DFT results

According to r2SCAN+U, VRu₂O₄F₂ (space group Pnnm) has a D_calc of 5.97 g/cc, an energy relative to the most stable decomposition products of 79 meV/atom and an electronic density of states at the Fermi level N(EF) of 0.23 per eV per atom.